Calculations on Ca on Al's site next to interstitial Cu in alpha-Al2O3 (R-3c) (charge +2, spin 1, about C1 symmetry, nucleus: Cu with 6 O at 1.87 to 1.92 Å and 1 Al at 2.27 Å, part of the defect and with the most spin) with hybrid DFT (HSE06) (remark: transition-metal guests' couplings missed their lab check; much of the isotropic part may be the PAW potential's error; the orbital term is left out, and may be large) yield a smallest-magnitude principal value of the ⁶³Cu hyperfine tensor of -281 MHz, a middle-magnitude principal ⁶³Cu HFCC of -286 MHz, a principal value of A(⁶³Cu) with the largest magnitude of -311 MHz and a core-shell contribution to the ⁶³Cu isotropic HFCC of -146 MHz.

Calculations on an Y–Cu defect pair (Y_Hf–Cu_i) in monoclinic HfO2 (P21/c) (charge +1, spin 1/2, about C1 symmetry, nucleus: Cu with 4 O at 1.90 to 1.92 Å and 2 Hf at 2.55 Å, part of the defect and with the most spin) with hybrid DFT (HSE06) (remark: transition-metal guests' couplings missed their lab check; much of the isotropic part may be the PAW potential's error; the orbital term is left out, and may be large) yield a smallest-magnitude principal value of the ⁶³Cu hyperfine tensor of -120 MHz, a middle-magnitude principal ⁶³Cu HFCC of -122 MHz, a principal value of A(⁶³Cu) with the largest magnitude of -890 MHz and a core-shell contribution to the ⁶³Cu isotropic HFCC of -191 MHz.